With r2SCAN+rVV10 with HSE06 band edges, we obtain for the point defect Va(Rb) in Rb2SrThS4 (space group P2/m, monoclinic) (site at 0 0 0, multiplicity 1, Wyckoff letter a) (remark: further charges may be stable) a (0/-) CTL above the VBM of 0.48 eV and a (0/-) CTL below the CBM of 2.73 eV.

With r2SCAN with HSE06 band edges, we obtain for the point defect H(i) in In2SnO5 (space group Cmcm, orthorhombic) a (+/0) CTL above the VBM of 2.89 eV and a (+/0) CTL below the CBM of 0.03 eV.

With HSE06, we obtain for the (110) surface plane of monoclinic InVO4 (space group C2/m, monoclinic) (outermost layer O, subsurface O and In, from the bulk band edges) an E_vac − E_VBM of 7.83 eV.

With r2SCAN with HSE06 band edges, we obtain for the point defect Na(i) in α-Si3N4 (growth conditions giving the lowest defect formation energy) (remark: further charges may be stable) a defect formation enthalpy with the Fermi energy at midgap of 0.27 eV.